Calculated properties

crystal; symmetry; case; functional; remark; result; experiment
MoSSe; P-6m2; -1.5% uniaxial strain along [11-20]; GFN1-xTB (tight binding); -; mean electron mass 0.82 electron masses; -
CoCu; P-6m2; +1.6% biaxial (10-10) strain at constant perpendicular cell length; GGA-PBE; -; "density of states within about 0.2 eV of the Fermi level 0.971 states/eV per atom; mean Fermi velocity 3.315 10⁵ m/s; spin polarisation near the Fermi level -65.49 %; largest spin moment on one atom 1.639 μB; energy relative to the unstrained cell 6.215 meV/atom; mean in-plane stress, positive in tension 5.441 GPa"; -
LiPt7; Fm-3m; -; GGA-PBEsol; -; "density of states within about 0.2 eV of the Fermi level 1.061 states/eV per atom; shear modulus (Hill average) 94.82 GPa; Young's modulus (Hill average) 253.2 GPa; elastic constant C11 347.7 GPa; elastic constant C12 210.3 GPa; elastic constant C44 117.7 GPa"; -
CdRuP2; R3m; -; PET-OMat-S (machine-learned potential); -; energy of formation 0.0 eV per atom; -
CaTiO3 (calcium titanium oxide); P4mm; constrained to the PbTiO3 lattice; HSE; -; calculated band gap 4.0 eV; CaTiO3 (Pnma): band gap 3.4 eV (n-type)
Al3GaS6; R3; -; MACE-MPA-0+D3(BJ) (machine-learned potential); -; lowest optical phonon at the zone centre (negative if imaginary) 107.0 cm⁻¹; -
MgZnSiGeO6; R3; -; HSE; -; calculated smallest direct gap 5.318 eV; -
YAu2Cd; Fm-3m; on the lattice of YAu2In; DFT-LDA; -; "density of states within about 0.2 eV of the Fermi level 0.538 states/eV per atom; mean Fermi velocity 7.258 10⁵ m/s"; -
In4NSb3; P-4m2; -; PET-MAD-S 1.6 (machine-learned potential); -; bulk modulus 55 GPa; -
SnGeHf2O6; -; sheet; r²SCAN; -; calculated band gap 3.6 eV; -
Sr3ZrTi2O9; P-3m1; +0.75% shear strain between [11-20] and [0001]; GGA-PBEsol; doubtful; hole mass (harmonic mean over directions) 1.183 m_e; -
Mo2Co; Fm-3m; at 3 GPa; DFT-LDA; -; density of states within about 0.2 eV of the Fermi level 1.209 states/eV per atom; -